## tetragonal HoPt₄ in I4/m
r²SCAN results
ρ_calc: 18.51 g/cm3
density of states at the Fermi level: 0.571 per eV per atom

## monoclinic Cs₂SrSn₄ in P2₁/m
r²SCAN results
mean atomic volume: 43.0 Å³ per atom